monoclinic barium calcium copper arsenide BaCaCu$_8$As$_4$ [C2/m], on the lattice of BaCaCu8P4 by DFT-HSE06 => mean density of states in a window of roughly ±0.4 eV centred on E$_F$ 0.258 states/eV per atom
WSnSSe2Te [P3m1] by DFT-HSE06 => calculated E$_g$ 0.00 eV
tetragonal Pd$_8$SeS [P-4], +1.6% uniaxial strain along [100], other dimensions held by DFT-r2SCAN => avg. NN distance r$_{NN}$ 2.419 angstrom, minimum distance from Se to its nearest neighbors 2.464 angstrom, first-shell Se bond distance (max.) 2.554 angstrom
tetragonal YAlO$_2$S [P4mm], -3.6% biaxial strain in the (001) plane, other dimensions held by DFT-HSE06 => avg. NN distance r$_{NN}$ 1.999 angstrom, minimum distance from Al to its nearest neighbors 1.836 angstrom, first-shell Al bond distance (max.) 1.836 angstrom
monoclinic palladium bismuth selenide Pd$_3$Bi$_2$Se$_2$ [C2/m] by vdW-DF => mean density of states in a window of roughly ±0.4 eV centred on E$_F$ 0.383 states/eV per atom
rhombohedral C$_3$H$_{12}$InN [R3m] by HSE06+D3(BJ) (remark: doubtful) => orientationally averaged effective hole mass (harmonic average) 3.517 m_0
orthorhombic sodium disulfide [Cmce] by HSE03 => calculated E$_g$ 2.73 eV
monoclinic intermetallic Hf$_2$Co$_3$Ni$_4$ [C2/m], -0.8% biaxial strain in the (010) plane by DFT-r2SCAN => cell volume per atom 12.4 Å^3/atom
rhombohedral copper oxide Cu$_3$O$_2$ [R-3m] by r2SCAN-L => magnetic moment per atom 0.17 μB/atom
cubic intermetallic RuPtAgAl [F-43m] by DFT-r2SCAN => average Fermi velocity 3.837 10⁵ m/s, spin polarization ratio near the Fermi energy -49.47 %, maximum local spin moment 1.290 Bohr magnetons
orthorhombic intermetallic Co$_4$AgFe [Pmm2] by LAK (remark: doubtful: it includes the strain energy of another functional's geometry) => heat of formation 0.25 eV/atom
Pt4S [P-421c], at 2.5 GPa by DFT-r2SCAN => a 5.172 angstrom, lattice parameter c 5.656 angstrom, volumetric mass density 17.84 g/cm^3, avg. NN distance r$_{NN}$ 2.332 angstrom, minimum distance from S to its nearest neighbors 2.332 angstrom, first-shell S bond distance (max.) 2.581 angstrom
GaAl2As3 [P3m1], +3.6% biaxial strain in the (0001) plane, other dimensions held by GFN1-xTB (tight binding) => energy relative to the unstrained structure 24.29 meV per atom, half-trace of the in-plane stress tensor (compression negative) 4.384 GPa
orthorhombic barium nickel iron oxide Ba$_2$NiFe$_2$O$_6$ [Cmce] by PBE+U => maximum local spin moment 4.090 Bohr magnetons
rhombohedral strontium titanium hydride SrTiH$_4$ [R-3m], at 4 GPa by r2SCAN+SOC => cell volume per atom 10.2 Å^3/atom
cubic tantalum vanadium carbide Ta$_3$VC$_4$ [Pm-3m] by DFT-r2SCAN => cell volume per atom 10.7 Å^3/atom
cubic manganese cobalt aluminum oxide MnCoAl$_4$O$_8$ [F-43m] by DFT-PBEsol (remark: not the ground state) => polycrystalline shear modulus in the Voigt-Reuss-Hill approximation 86.03 GPa, aggregate Young's modulus Y (VRH) 225.7 GPa, C$_{11}$ 274.4 GPa, C$_{12}$ 162.6 GPa, C$_{44}$ 114.9 GPa, maximum local spin moment 4.028 Bohr magnetons
tetragonal intermetallic YHfPt$_2$ [P4/mmm] by DFT-HSE06 (remark: doubtful: it includes the strain energy of another functional's geometry) => heat of formation -1.26 eV/atom
trigonal cesium lithium zirconium fluoride CsLiZrF$_6$ [P312] by PET-MAD-S 1.6+D3(BJ) (machine-learned potential) => cell volume per atom 18.2 Å^3/atom
LiLuNiSn [F-43m] by DFT-PBEsol => bulk modulus B$_0$ 101 GPa
cubic molybdenum cobalt silicide MoCoSi [F-43m] by DFT-HSE06 => lowest optical-branch frequency at the BZ center (negative for an imaginary mode) 247.1 1/cm
cubic intermetallic CrAu$_3$ [Pm-3m], +2% biaxial strain in the (001) plane by PBEsol+DMFT => maximum long-time d-shell magnetic moment in the paramagnetic phase 4.494 Bohr magnetons, max. instantaneous d moment 4.554 Bohr magnetons
BP [P63/mmc], +0.75% biaxial strain in the (0001) plane by HLE17 (remark: doubtful) => effective mass of electrons 0.34 m_0; vs experimental value: unstrained BP (zincblende, F-43m): electron mass = 0.67 m_e (300 K)
orthorhombic potassium palladium selenide K$_2$PdSe$_2$ [Cmc2$_1$] by DFT-r2SCAN => onset of the high-absorption region (α ≥ 10/μm) 2.000 eV, refractive index at 589 nm 3.583, refractive index at 193 nm 1.602, extinction coefficient at 193 nm 0.977
hexagonal aluminum phosphate [P6$_4$22], -1% biaxial strain in the (0001) plane by HSE06@PBE => calculated E$_g$ 7.48 eV; vs experimental value: unstrained AlPO4 (phase not stated): optical gap = 8.1 eV
rhombohedral Pb$_2$Mg$_2$S$_3$Se [R3m] by MACE-MPA-0+D3(BJ) (machine-learned potential) => polycrystalline shear modulus in the Voigt-Reuss-Hill approximation 33.22 GPa, aggregate Young's modulus Y (VRH) 84.67 GPa, C$_{11}$ 97.62 GPa, C$_{12}$ 38.22 GPa, C$_{13}$ 45.01 GPa, C$_{33}$ 114.0 GPa
trigonal GeSb$_4$STe$_6$ [P-3m1] by rev-vdW-DF2 => heat of formation -0.16 eV/atom
VW [Pm-3m] by MACE-MPA-0 (machine-learned potential) => heat of formation -0.08 eV/atom
tetragonal intermetallic TaTiNi$_2$ [P4/mmm] by DFT-PBEsol => cell volume per atom 13.6 Å^3/atom
orthorhombic tantalum niobium tungsten telluride TaNb$_2$WTe$_8$ [Imm2] by rev-vdW-DF2 => heat of formation -0.31 eV/atom
hexagonal scandium aluminum phosphide ScAl$_2$P$_6$ [P6/mmm] by DFT-PBEsol => mean density of states in a window of roughly ±0.2 eV centred on E$_F$ 0.334 states/eV per atom
monoclinic TaNbCN [P2$_1$/m] by SevenNet-l3i5 (machine-learned potential) => total energy with respect to the C2/m-ordered phase -1.389 meV per atom